When a Si–Si defect pair (Si_Al–Si_Al) in cubic AlAs (charge 0, atom: Si with 3 As at 2.40 Å and 3 Al at 2.94 to 2.96 Å, part of the defect) is calculated with r²SCAN ΔSCF (remark: such values missed their lab check; one k-point can split like atoms by about 0.3 eV; the frozen core may make Si's shifts 10 to 20% too large; less sure, as charge may have moved towards the hole), the Si 2p BE shift referenced to the silicon-on-aluminum defect with charge +1 is -1.67 eV and the final-state screening term in ΔE_B(Si 2p) relative to Si_Al(q = +1) is -0.06 eV.

We ran r²SCAN on r²SCAN+rVV10 geometries on the adsorbed product of the step O-H* + AlCl3 → O-AlCl2* + HCl on hydroxylated β-Ga2O3(010), with 5.8 terminal OH and 5.8 bridging OH per nm² (coverage 0.73 per nm²) (remark: the product may have lower forms) and found that its E_vac(with adsorbate) − E_vac(without adsorbate) is 0.73 eV.